Calculations on NaFeS2 [I-42d] with r2SCAN yield a magnetic moment per atom of 0.00 Bohr magnetons per atom. With PBE, we obtain for HoAu [No. 63] (remark: 4f moments left out) a magnetic moment per atom of 0.00 Bohr magnetons per atom. With r2SCAN, we obtain for AgPdF3 [Pm-3m] a magnetic moment per atom of 0.00 Bohr magnetons per atom. Calculations on NaTl3F6 [No. 225] with r2SCAN yield a magnetic moment per atom of 0.00 Bohr magnetons per atom. Calculations on Na3Ca3AlAs4 [P63mc] with r2SCAN+rVV10 yield a magnetic moment per atom of 0.00 Bohr magnetons per atom. Calculations on β-BaCu4S3 with PBE yield a magnetic moment per atom of 0.00 Bohr magnetons per atom. Calculations on Si2O3(OH)2·2H2O [Cc] with r2SCAN+rVV10 yield a magnetic moment per atom of 0.00 Bohr magnetons per atom. Calculations on NiMnUO6 [P312] with r2SCAN+U yield a magnetic moment per atom of 0.00 Bohr magnetons per atom.